When ZrTiSiGe (P21/m) is calculated with PBEsol, the formation energy is -0.84 eV atom⁻¹.

We ran SevenNet-l3i5 (machine-learned potential) on Ca3AsPO8 (R3m) and found that its formation energy is -2.54 eV atom⁻¹.

We ran LDA on NiCu6 (C2/m) (remark: doubtful: it includes the strain energy of another functional's geometry) and found that its formation energy is 0.04 eV atom⁻¹.

When ordered Hf1.5Ti1.5MoN2 (C2) is calculated with PET-OMAD-S (machine-learned potential), the formation energy is -1.18 eV atom⁻¹.